Computed values

At the r2SCAN level, α-pentatantalum trisilicide(100) surface (#140) (Ta-terminated, with Si beneath) shows an outward relaxation of surface Ta atoms relative to the slab center of -0.18 Å.
At the r²SCAN+rVV10 with HSE06 band edges level, a Te-on-Cd antisite (Te_Cd) in ordered CdTe0.75Se0.25 (#215) shows a charge-state transition level (2+/1+) referenced to the VBM of 0.23 eV, a charge-state transition level (2+/1+) under the CBM of 1.22 eV, a charge-state transition level (1+/0) referenced to the VBM of 0.40 eV and a charge-state transition level (1+/0) under the CBM of 1.05 eV.
According to r2SCAN, S incorporated on the O sublattice complexed with an O-site vacancy (S_O–V_O) in α-quartz silicon dioxide (#154) (remark: S_O–v_O(+2) has rearranged away from the named sites; S_O–v_O(+2) may not be converged) has a pair binding energy ((S_O–V_O)^{2+} from S_O^{0} + V_O^{2+}, isolated defects minus complex) of 0.81 eV.
According to r²SCAN+rVV10, a random alloy of Hg0.629Mg0.371Te (F-43m) has an atomic volume of 34.2 Å3/atom.
At the r²SCAN with HSE06 band edges level, Al vacancy in CuAlTeSe (Cc) (in the growth that favours it most) (remark: further charges may be stable) shows a formation energy (charge -2, Fermi level at VBM) of 3.19 eV and a formation energy (charge -3, Fermi level at VBM) of 4.79 eV.
According to r²SCAN with HSE06 band edges, an O-site vacancy (V_O) in SrCuSbOSe2 (#11) (defect formation energy minimized over growth conditions) (remark: further charges may be stable) has a formation energy for E_F in the middle of the band gap of 1.48 eV.
At the r²SCAN+U level, a (010)-oriented surface of manganese selenite (MnSeO3) (#14) (terminated by Se (out of SeO), with a half-occupied layer of Mn2O4, O (out of SeO), O, Mn, O, SeO, SeO, O, Mn, O and SeO beneath) shows an outward relaxation of surface Se atoms relative to the slab center of -0.30 Å.
According to r²SCAN with HSE06 band edges, S vacancy in Ag4CdSi2S7 (Cc) (site 4a at 0.43 0.28 0.94, in the growth that favours it most) (remark: further charges may be stable) has a formation energy (charge +2, Fermi level at VBM) of 0.11 eV, a formation energy (charge 0, Fermi level at VBM) of 1.77 eV, a formation energy (charge -1, Fermi level at VBM) of 3.66 eV and a formation energy (charge -2, Fermi level at VBM) of 5.96 eV.
According to CCSD(T) embedded in RPA+, migration of the Ga_Al–V_Al pair in θ-aluminum oxide (-3 charge state) (remark: r2SCAN's value in the smaller cell, where this and the later corrections are taken, differs from the larger cell's by 0.20 eV; this method missed its lab check) has an E_mig for diffusion along [0 1 0] of 2.65 eV.
At the r²SCAN+rVV10 level, C6H3B3F9K3(010) surface (#2) (F-terminated, with KHF beneath) shows an isotropic part of the surface stress tensor (positive for tension) of 0.3 N/m.
According to r2SCAN, a dilute C solute on B's site in CaLaCo4B4 (P4/mmm) (remark: with a chemical potential of -0.79 eV for the replaced atom) has a dissolution energy from the elemental solute of -0.16 eV.
At the r2SCAN level, a (001)-oriented surface of cupromolybdite (Cu3Mo2O9) (O-terminated, with O and Mo beneath) shows a position of filled surface states above the valence band edge of 0.20 eV and an isotropic part of the surface stress tensor (positive for tension) of 0.7 N/m.